Computed values

CaAg2GeF8(010) surface (Cmmm, no. 65), 3.8 Å thick by HISS => computed band gap 5.24 eV
Sc2ZnAl (P4/mmm), (110) surface, 9.3 Å film by r2SCAN meta-GGA => work function 3.81 eV